First-principles data

a-InGaZnO4, O atom (bonded to 1 In, 1 Ga and 1 Zn; 2.93 Å from the defect) at an O vacancy holding two H (charge +2; as one H on metal and a hydroxyl; the missing O was bonded to 3 In; nearest metals In at 2.0 Å, In at 2.1 Å, In at 2.3 Å, Zn at 3.1 Å and In at 3.2 Å)
functional: HSE06 on r²SCAN geometries
remark: such values missed their lab check; a learned potential made the glass
quadrupole coupling C_Q of ¹⁷O: 4.10 MHz